DFT results

At the rev-vdW-DF2 level, the transition state for diffusion of N into the stepped Ru(10-15) surface (the most weakly bound atom of an adsorbed layer of 9.9 N atoms/nm² (10 per cell), with the others left on the surface, between its most stable site up to 2.15 Å deep and that 2.15 to 4.3 Å deep) shows a N vibrational frequency (lower of two transverse modes, frozen lattice) of 694 cm-1 and a frequency ν of the stiffer of the two N vibrations perpendicular to the diffusion path, host held fixed of 740 cm-1.
At the rev-vdW-DF2 level, subsurface interstitial N under the Si-terminated C49-TiSi2(021) surface (axes a < c < b, the most weakly bound atom of an adsorbed layer of 4.9 N atoms/nm² (4 per cell), with the others left on the surface, most stable site 2.37 to 4.73 Å deep) (remark: the real surface would probably be partly covered by its own adatoms) shows a ν$_{min}$(N) (lowest of 3 modes, fixed host) of 480 cm-1, a second lowest of the three N normal-mode frequencies in a rigid host of 562 cm-1 and a frozen-host frequency of the hardest of the three vibrational modes of the nitrogen atom of 679 cm-1.
According to rev-vdW-DF2, an adatom of nitrogen on the NbSi$_2$(10$\bar{1}$2) surface terminated by silicon atoms (the most weakly bound atom of an adsorbed layer of 4.9 N atoms/nm² (5 per cell), with the others left on the surface, most stable site) has a ν$_{min}$(N) (lowest of 3 modes, fixed host) of 435 cm-1, a second lowest of the three N normal-mode frequencies in a rigid host of 546 cm-1 and a frozen-host frequency of the hardest of the three vibrational modes of the nitrogen atom of 759 cm-1.
According to rev-vdW-DF2, the saddle point for N migration into the Si-terminated (111) surface of NiSi$_2$ (the most weakly bound atom of an adsorbed layer of 5.9 N atoms/nm² (3 per cell), with the others left on the surface, between its most stable site on the surface and that up to 2.58 Å deep) (remark: the layer reconstructs the surface, and other reconstructions may be lower; a whole plane shifted sideways, so it may depend on the slab's size; the saddle leads to a state with a displaced host atom) has a N vibrational frequency (lower of two transverse modes, frozen lattice) of 449 cm-1 and a frequency ν of the stiffer of the two N vibrations perpendicular to the diffusion path, host held fixed of 636 cm-1.